DFT results

| compound | space group | system | method | cell volume per atom [A^3/atom] |
|---|---|---|---|---|
| D019 Mg$_3$Y | - | - | rev-vdW-DF2 | 25.2 |
| Cu$_2$GeS$_2$Se | Imm2 | +0.5% biaxial strain parallel to (001) | LDA | 18.9 |
| BaTl$_2$Se$_4$ | Cccm | - | HSE06 | 33.0 |
| Pd$_3$Cd | R-3m | - | LDA | 15.1 |